Simulation summary

| compound | case | theory | r_Ru–H (new bond in product 1) [Å] | MBO(Ru–H) for the new bond in the first product | Hirshfeld stockholder charge on the first product's ruthenium atom [e] |
|---|---|---|---|---|---|
| gas-phase ligand exchange Ru(Me-amd)2(CO)2 + SiH(CH3)3 → RuH(Me-amd)(CO)2 + Si(CH3)3(N(C(CH3)(NCH3))(CH3)) | Me-amd: N,N'-dimethylacetamidinate | ωB97X-V | 1.54 | 0.95 | 0.34 |